{"formula": "hydroxylated (-111) surface of monoclinic HfO2 with 2.3 terminal and 2.3 bridging OH groups per nm²", "case": "N atom (in C8H20HfN2; bonded to 2 C and Hf, and to Hf of the surface) of the adsorbed product of the step O-H* + O-Hf(NEt2)3* → (O)2Hf(NEt2)2* + HNEt2 (earlier: Hf(NEt2)4 binds at O-H and loses NEt2 as HNEt2), coverage 0.76 per nm²", "xc": "r2SCAN ΔSCF on r2SCAN+rVV10 geometries", "remark": "not checked against measurements; the product may have lower forms", "core-level N 1s binding-energy shift (relative to N bonded to 2 C and Hf in gaseous Hf(NEt2)4) [eV]": 0.22, "initial-state part of the N 1s shift (relative to N bonded to 2 C and Hf in gaseous Hf(NEt2)4) [eV]": 1.14, "final-state (screening) part of the N 1s shift (relative to N bonded to 2 C and Hf in gaseous Hf(NEt2)4) [eV]": -0.92}
{"formula": "gaseous Y(OH)2", "case": "name: dihydroxoyttrium", "xc": "ωB97X-D3(BJ)", "Hirshfeld atomic charge of Y [e]": 0.61, "Hirshfeld charge on each OH ligand [e]": -0.31, "Hirshfeld spin population ρ_spin(Y)": 0.97, "ρ_spin per OH ligand (Hirshfeld)": 0.01}
{"formula": "the reaction CH3C(C)CCH2* → CH3CC* + CH2C* on Ru(0001)", "xc": "RPBE//rev-vdW-DF2", "reaction barrier measured from the adsorbed reactant [eV]": 0.90}
{"formula": "GaMe3 adsorbed on Si(100)-(2×1), with one OH and one H on each dimer, and every OH on the same side of the row", "case": "coverage 0.85 per nm², intact", "xc": "RPA+rSE@PBEsol//r2SCAN+rVV10", "remark": "not checked against measurements", "adsorption energy (negative if bound) [eV]": -0.91}
{"formula": "Al3Nb", "sg": "I4/mmm", "case": "Al vacancy, the 2b Al site, D022 structure", "xc": "r2SCAN + defect scattering theory", "remark": "not checked against measurements; only the initial slope, as a whole at.% may add far less; may not be converged with the cell's size", "orientationally averaged specific residual resistivity (dilute limit) [μΩ cm per at.%]": 163, "specific residual resistivity along the a axis (dilute limit) [μΩ cm per at.%]": 151, "out-of-plane (c-axis) residual resistivity per at.%, dilute limit [μΩ cm per at.%]": 188}
{"formula": "OH-terminated amorphous SiO2 (4.1 OH nm⁻²)", "case": "band of the antisymmetric C-H stretch of CH3 bonded to Si (4 modes per cell) at the reacting site after the step O-H* + O-SiMe2(NMe2)* → (O)2SiMe2* + HNMe2 (earlier: SiMe2(NMe2)2 binds at O-H and loses NMe2 as HNMe2), 1.5 nm² cell", "xc": "rev-vdW-DF2", "remark": "not checked against measurements; one small patch, and a learned potential made the glass; the product may have lower forms", "infrared band strength per cell for out-of-plane polarisation [km/mol]": 3.3}
{"formula": "Si2N2O", "sg": "Cmc21", "case": "vacancy of Si, charge -3, spin 1/2, about C1 symmetry, nucleus: N with 3 Si at 1.69 to 1.75 Å, 2.79 Å from the atom with the most spin", "xc": "r2SCAN on HSE06 geometries", "¹⁴N nuclear quadrupole coupling constant [MHz]": -2.05, "net unpaired spin inside the atomic Voronoi polyhedron [electrons]": 0.027}
{"formula": "m-ZrO2", "xc": "optB88-vdW//rev-vdW-DF2", "remark": "not checked against measurements", "formation energy [eV atom⁻¹]": -3.73, "expt.": "formation enthalpy = -1100.6 kJ/mol (baddeleyite)"}
{"formula": "dissociation of adsorbed SiHCl into adsorbed SiH and an adsorbed Cl atom on Si-terminated PtSi(011) (axes b < a < c)", "xc": "rev-vdW-DF2", "remark": "this method missed its lab check", "reaction barrier measured from the adsorbed reactant [eV]": 0.39}
{"formula": "Hg-doped Σ7 (321)[-111] symmetric tilt grain boundary in fcc Al", "case": "one solute atom per 1.19 nm²", "xc": "PBEsol", "remark": "only its sign in r2SCAN was checked against measurements", "change in Griffith work of interfacial separation per solute atom (Rice-Wang, negative if embrittling), solute at the energetically preferred site on either fracture surface [eV]": -0.49}
{"formula": "H2 on NH-terminated TiN(111), with 1 ML NH in the next-layer N sites", "case": "coverage 1.08 per nm², intact", "xc": "r2SCAN+rVV10", "remark": "an idealized termination", "net atoms-in-molecules (Bader) charge on the adsorbate [e]": -0.01, "work function change upon adsorption [eV]": 0.01}
{"formula": "clean W(110)", "case": "reaction SiH2I2 → SiH2I* + I* at a full inhibitor layer of aniline (bound by aniline → C6H6N* + ½ H2; 2.0 per nm²), 1.48 nm² cell", "xc": "rev-vdW-DF2//r2SCAN+rVV10", "remark": "not checked against measurements", "E(adsorbed products) − E(separated reactants) [eV]": -3.12}
{"formula": "ZnInGaO4", "sg": "R3m", "case": "Mg on Zn's site, ordered model, neutral, 1e20 defects/cm³, 300 K, relaxation-time approximation", "xc": "PBEsol (partly with r2SCAN force constants) + T-matrix and Boltzmann transport", "remark": "the same calculation in r2SCAN missed its lab check; the real, disordered material conducts heat much less well", "phonon frequency at 50% thermal conductivity accumulation [THz]": 1.6, "MFP at the 50% point of the phonon thermal conductivity accumulation function [nm]": 220}
{"formula": "oxygen vacancy (V_O) in amorphous indium gallium zinc oxide with In:Ga:Zn = 5:1:6", "case": "162-atom sample no. 6, Fermi level at the conduction band minimum, against ½O2", "xc": "DD-PBE0", "remark": "a learned potential made the glass; not checked against measurements", "formation energy at the most stable site in charge state +2 [eV]": 2.81, "formation energy at the most stable site in charge state 0 [eV]": 2.47}
{"formula": "B in place of one Co atom in the top plane of the ferromagnetic Co(0001) surface", "xc": "rev-vdW-DF2", "remark": "this method missed its lab check on pure metals", "substitution energy of B for Co (B referenced to gas-phase BH3 minus 3/2 H2, Co to ferromagnetic bulk Co) [eV]": -0.71, "segregation energy E_seg with respect to the same type of site at a depth of 4.0 Å (negative if this site is favoured) [eV]": -0.56}
{"formula": "adsorbate-free GaN(10-10)", "case": "neutral Ca atom on Ga's site, 1.32 nm² cell", "xc": "RPBE//r2SCAN+rVV10", "remark": "r2SCAN+rVV10 missed its lab check; includes a rearrangement of the surface", "E_seg (layer 6 → top layer), negative if favorable [eV]": -2.54}
{"formula": "decomposition of surface-bound Si2H6 to 2 surface-bound SiH3 fragments on the Mo(111) facet", "xc": "optB88-vdW//rev-vdW-DF2", "remark": "the same calculation in rev-vdW-DF2 missed its lab check; it probably has a faster way to split", "reaction barrier measured from the adsorbed reactant [eV]": 0.07, "energy of the activated complex relative to the reactant in the gas phase [eV]": -1.80}
{"formula": "reaction TiCpCl3* → Ti(cyclo[CCHCHCHCH])Cl3* + H* on Si-terminated C54-TiSi2(111)", "xc": "harmonic transition-state theory on RPBE//rev-vdW-DF2", "remark": "the reactant is unbound in this method, so this means little", "lg(k_fwd/s⁻¹) at 200 °C": -0.2, "lg(k_fwd/s⁻¹) at 300 °C": 2.0, "lg(k_fwd/s⁻¹) at 400 °C": 3.6}
{"formula": "CH2CHCH2* → CH2CH* + CH2* on Co/Si-terminated CoSi(100)", "xc": "harmonic transition-state theory on rev-vdW-DF2", "remark": "this method missed its lab check on barriers; the barrier may be too low, as DFT didn't follow the whole path", "lg(k_fwd/s⁻¹) at 200 °C": 1.6, "lg(k_fwd/s⁻¹) at 300 °C": 3.6, "lg(k_fwd/s⁻¹) at 400 °C": 5.0, "log10(k_rev/s⁻¹) at 300 °C, per site at unit coverages": 6.6}
{"formula": "the reaction CH2NH2* → CH2NH* + H* on Si-terminated tetragonal MoSi2(112)", "xc": "harmonic transition-state theory on RPBE//rev-vdW-DF2", "remark": "the surface itself rearranges", "lg(k_fwd/s⁻¹) at 200 °C": 0.9, "lg(k_fwd/s⁻¹) at 300 °C": 3.0, "lg(k_fwd/s⁻¹) at 400 °C": 4.4, "log10(k_rev/s⁻¹) at 300 °C, per site at unit coverages": 0.4}
{"formula": "electron-attachment-induced dissociation of gaseous CI into I⁻ and a neutral carbon atom", "xc": "B2GP-PLYP-D3(BJ)//ωB97X-D3(BJ)", "remark": "not checked against measurements", "Eth (thermochemical, 0 K) [eV]": -0.33}
{"formula": "hexafluoroacetylacetone (enol) adsorbed on β-Si3N4(0001) with 6.0 F and 6.0 NH per nm²", "case": "coverage 0.67 per nm², intact", "xc": "r2SCAN+rVV10", "deformation energy of the substrate [eV]": 0.01, "adsorbate deformation energy [eV]": 0.06, "adsorbate-slab interaction energy, excluding deformation energies [eV]": -0.71, "nonlocal correlation contribution to the adsorption energy (dispersion) [eV]": -0.41}
{"formula": "dissociation of cyclo[CH(SiCl)CHCHCHCH]* into cyclo[CH(Si)CHCHCHCH]* and Cl* on the Si-terminated (011) surface of MnP-type RhSi (axes b < a < c)", "xc": "RPBE//rev-vdW-DF2", "remark": "not checked against measurements", "energy change of the surface reaction, each species adsorbed on its own [eV]": -0.12}
{"formula": "amorphous Ga-Zn oxide (Ga:Zn = 5:1)", "case": "O atom (bonded to 2 Ga and 1 Zn at 1.84 to 2.01 Å), defect-free, quenched sample 2", "xc": "LAK on r2SCAN geometries", "remark": "such values missed their lab check; a learned potential made the glass", "¹⁷O C_Q [MHz]": 5.35}
{"formula": "wurtzite AlN alloyed with Lu at 41.7% of the cation sites", "case": "stress-free, one quasi-random Al28Lu20N48 cell, uniform polarization reversal through the layered hexagonal structure", "xc": "r²SCAN", "remark": "the same calculation in r2SCAN+rVV10 missed its lab check; real films switch at far lower fields", "intrinsic coercive field from the maximum slope of the switching path, forward [MV/cm]": 15.1, "intrinsic coercive field for backward switching, from the steepest slope of the energy path [MV/cm]": 17.1}
{"formula": "gaseous Ir(thd)", "case": "name: (2,2,6,6-tetramethyl-3,5-heptanedionato)iridium", "xc": "B2GP-PLYP-D3(BJ)//ωB97X-D3(BJ)", "remark": "not checked against measurements; spin-contaminated", "vertical electron affinity (VEA) [eV]": 0.10}
{"formula": "monoclinic ordered Ga0.125Al0.875N", "sg": "#8", "case": "H atom occupying a N lattice site (H(N)), an ordered alloy, on the 4b site with 3 Al + 1 Ga neighbours at a mean 1.90 Å", "xc": "r²SCAN", "remark": "the spin is unsure", "no. of unpaired electrons for defect charge +2": 0.0, "no. of unpaired electrons for defect charge 0": 0.0, "no. of unpaired electrons for defect charge -1": 1, "H local moment for q = -1 (PAW sphere) [μ_B]": 0.00}
{"formula": "single Cu adatom at an Ta-substituted A-type step of Cu(111), with every second edge atom replaced by Ta", "xc": "transition-state theory on r2SCAN+rVV10", "remark": "this method missed its lab check on barriers; the added element's arrangement is assumed", "hopping rate per path for step descent at 25 °C [s⁻¹]": 1.2e+06, "hopping rate per path for step descent at 100 °C [s⁻¹]": 2.2e+07, "hopping rate per path for step descent at 250 °C [s⁻¹]": 6.3e+08, "hopping rate per path for step descent at 400 °C [s⁻¹]": 4e+09}
{"formula": "gas-phase reaction Sc(iBu)3 → Sc(iBu)2 + iBu", "xc": "r2SCAN-D4//PBE0-D3(BJ)", "remark": "not checked against measurements", "enthalpy of bond dissociation at 298 K [kJ/mol]": 279.3}
{"formula": "GaN(0001), with NH2 on three in four of the top Ga atoms and NH3 on the rest", "case": "band of the torsion of NH3 bonded to Ga (one mode per cell), 1.0 nm² cell", "xc": "r2SCAN+rVV10", "remark": "the slab has an unscreened polarization field", "ω_harm [cm-1]": 578, "harmonic vibrational frequency upon H-to-D isotopic substitution [cm-1]": 421}
{"formula": "gas-phase abstraction pathway from SiH(CH3)3 + OH to Si(CH3)3 + H2O", "xc": "ωB97X-D3(BJ)", "length of the newly formed O–H bond in the second product [Å]": 0.96, "MBO of the newly formed O–H bond in product 2": 1.00, "Hirshfeld charge at the O center of the second product [e]": -0.33}
{"formula": "gas-phase reaction Ti(C5Me5)(OMe)3 + H2 → TiH(OMe)3 + C5Me5H", "xc": "CCSD(T)//PBE0-D3(BJ)", "remark": "not checked against measurements", "one-step activation enthalpy at 298 K relative to the separated reactants [kJ/mol]": 222.6}